Computed values

Task: estimate the SOGGA result for ZrTiSi2Se2 (P4mm).
Answer: E_f -1.1 eV/atom

Q: What does r2SCAN give for AuVF6 (R-3)?
A: The E_f is -2.3 eV/atom.

Q: What does SevenNet-l3i5 (machine-learned potential) give for EuCuTeF (P4/nmm)?
A: The E_f is -1.9 eV/atom.

Q: What does r2SCAN+D3(BJ) give for TiPtTe4 (P2/m)?
A: The E_f is -0.5 eV/atom.

Task: estimate the rev-vdW-DF2 result for Sn4O4TeS3 (I4mm).
Answer: E_f -0.8 eV/atom

Q: What does r2SCAN give for Cu5Sn4 (I4/mmm)?
A: The E_f is 0.2 eV/atom.

Q: What does r2SCAN give for CsAg2CdF5 (Immm)?
A: The E_f is -2.0 eV/atom.

Task: estimate the r2SCAN result for Cr2FeGaN (P4/mmm).
Answer: E_f -0.2 eV/atom

Task: estimate the vdW-DF-cx result for La2Ag3Al (Fmmm) (remark: doubtful: it includes the strain energy of another functional's geometry).
Answer: E_f -0.3 eV/atom

Q: What does r2SCAN give for Sc2PtAl4Ge2 (I4/mmm)?
A: The E_f is -0.7 eV/atom.

Q: What does vdW-DF2 give for ScIr2Co (P4/mmm)?
A: The E_f is -0.5 eV/atom.

Q: What does PBEsol give for Na2AgTlF6 (R3)?
A: The E_f is -2.0 eV/atom.

Task: estimate the HSE06 result for ZrMoSe2Te2 (P-3m1) (remark: doubtful: it includes the strain energy of another functional's geometry).
Answer: E_f -0.7 eV/atom

Q: What does PET-MAD-S 1.6 (machine-learned potential) give for BaPtSi (P213)?
A: The E_f is -1.1 eV/atom.

Task: estimate the LDA result for RuCo5 (P-62m) (remark: doubtful: it includes the strain energy of another functional's geometry).
Answer: E_f 0.1 eV/atom

Q: What does PBEsol give for InGaPSb (Pmmm)?
A: The E_f is 0.2 eV/atom.